DFT-r2SCAN run on cubic TaC (space group Fm3̄m), I at a vacancy trap on the Ta sublattice, iodine with 6 C in its first coordination shell finished: shortest I-C interatomic distance = 2.20 angstrom, off-center displacement of I from the vacancy at the nearest ideal Ta site = 0.00 angstrom